DFT results

When tetragonal FeO6SbTi (No. 102) is calculated with HSE, the volume is 10.8 Å³ per atom. We ran r2SCANh on cubic CrS32Y16Zn7 (No. 215) and found that its volume is 23.7 Å³ per atom. We ran r²SCAN on orthorhombic Ca3Ge4Ni4 (No. 71) and found that its volume is 16.9 Å³ per atom. When orthorhombic AsGeY2 (No. 63) is calculated with r2SCAN+rVV10, the volume is 23.7 Å³ per atom. When monoclinic LaN4Sr (No. 5) is calculated with r²SCAN, the volume is 14.9 Å³ per atom. When rhombohedral Al4Co5Mn (No. 166) is calculated with r²SCAN, the volume is 11.4 Å³ per atom. We ran r²SCAN on monoclinic CuRbTe3 (No. 14) and found that its volume is 35.7 Å³ per atom. When tetragonal Co2IrSc5 (No. 140) is calculated with r²SCAN, the volume is 18.4 Å³ per atom.